Calculated properties

Formula	Case	Theory	Remark	Result
HfCl4 adsorbed on hydroxylated rutile SnO2(110), with 4.7 terminal OH and 4.7 bridging OH per nm²	coverage 0.78 per nm², intact	RPA+rSE@PBEsol//r²SCAN+rVV10	not checked against measurements; depends on the slab's thickness	adsorption energy (negative if bound) -1.84 eV
SiCl3F* on Si-terminated PtSi(011) (setting with b < a < c)	-	rev-vdW-DF2	this method missed its lab check	adsorption energy E_ads (negative = bound) -0.38 eV; formation energy with HF(g), SiH4(g), HCl(g) and H2(g) as reference species -4.01 eV
freestanding MoS2 monolayer with adsorbed O2	non-dissociative adsorption, θ = 0.72 nm⁻²	r²SCAN+rVV10	not checked against measurements	adsorption energy (negative if bound) -0.11 eV
Al(N(CH3)2)(CH3)2 surface species on γ-TiAl(110) cut so that Al forms the outermost layer	-	RPBE//rev-vdW-DF2	the same calculation in rev-vdW-DF2 missed its lab check; some starts fell apart, so it may be short-lived	adsorption energy E_ads (negative = bound) -0.59 eV; E_f (vs. Al(s), CH4(g), NH3(g), H2(g)) 2.80 eV
SiCl4 adsorbed on bare tetragonal SrTiO3(001), TiO2-ended	coverage 0.83 per nm², intact	r²SCAN+rVV10	not checked against measurements; the real surface's reconstruction is left out; at best metastable, as a reacted form is lower in r2SCAN+rVV10	adsorption energy (negative if bound) -2.14 eV
TMA/AlN(10-10) (clean surface)	non-dissociative adsorption, θ = 1.08 nm⁻²	rev-vdW-DF2//r²SCAN+rVV10	not checked against measurements; counts from the monomer, though the vapour can be largely dimers; at best metastable, as a reacted form is lower in r2SCAN+rVV10	adsorption energy (negative if bound) -2.71 eV
atomic N adsorbed on Si(100)-(2×1), with one OH and one H on each dimer, and every OH on the same side of the row	coverage 0.85 per nm²	HSE06-D3//r²SCAN+rVV10	not checked against measurements; the gap nearly closes, so it's sensitive to the cell and method; a bond of the surface opens	adsorption energy (negative if bound) -4.77 eV; adsorption energy referenced to half a gas-phase N2 molecule 0.14 eV
Co/Si-terminated CoSi(100) with adsorbed cyclo-CH(SiH3)CHCHCHCH	-	r²SCAN+rVV10//rev-vdW-DF2	the same calculation in rev-vdW-DF2 missed its lab check; some starts fell apart, so it may be short-lived; the slab's lower magnetic state isn't used	adsorption energy E_ads (negative = bound) -2.42 eV; ΔE_form with SiH4, CH4 and H2 gases as the energy reference 4.35 eV
RuCp2 adsorbed on Ge(100)-(2×1), with one Cl on each dimer atom	non-dissociative adsorption, θ = 0.78 nm⁻²	RPBE-D3//r²SCAN+rVV10	not checked against measurements; the gap nearly closes, so it's sensitive to the cell and method	adsorption energy (negative if bound) -0.51 eV
HfCp2Me2 adsorbed on hydroxylated anatase TiO2(001), with 4.7 terminal OH per nm²	non-dissociative adsorption, θ = 0.78 nm⁻²	ωB97M-V//r²SCAN+rVV10	not checked against measurements; the real surface's reconstruction is left out	adsorption energy (negative if bound) -0.90 eV
H2O(ads) on bare cubic-phase TaN(100), distorted	non-dissociative adsorption, θ = 0.65 nm⁻²	RPBE	the same calculation in r2SCAN+rVV10 missed its lab check; the thin slab distorts; the surface is metastable, as it has a lower form; at best metastable, as a reacted form is lower in r2SCAN+rVV10	adsorption energy (negative if bound) -0.47 eV
HNMe2 adsorbed on hydroxylated monoclinic HfO2(-111), with 2.3 terminal OH and 2.3 bridging OH per nm²	non-dissociative adsorption, θ = 0.76 nm⁻²	RPA@PBEsol//r²SCAN+rVV10	not checked against measurements	adsorption energy (negative if bound) -1.43 eV
CH3CCH adsorbed on the Al/Sc-terminated Al3Sc(111) surface	-	optB88-vdW//rev-vdW-DF2	the same calculation in rev-vdW-DF2 missed its lab check	adsorption energy E_ads (negative = bound) -2.24 eV; reaction energy of formation from gaseous CH4 and gaseous H2 2.53 eV
1-dimethylamino-2-propanol adsorbed on hydroxylated α-Al2O3(0001), with 15.3 bridging OH per nm²	coverage 0.73 per nm², intact	HSE06-D3//r²SCAN+rVV10	not checked against measurements	adsorption energy (negative if bound) -1.07 eV
SiPh(OMe)3 adsorbed on α-cristobalite SiO2(101) with 4.9 single silanols per nm²	non-dissociative adsorption, θ = 0.61 nm⁻²	rev-vdW-DF2//r²SCAN+rVV10	the same calculation in r2SCAN+rVV10 missed its lab check	adsorption energy (negative if bound) -1.01 eV
RhCp(CO)2 adsorbed on Rh(111)	-	optB88-vdW//rev-vdW-DF2	the same calculation in rev-vdW-DF2 missed its lab check	adsorption energy E_ads (negative = bound) -3.18 eV; E_f (vs. Rh(s), CH4(g), H2O(g), H2(g)) 6.79 eV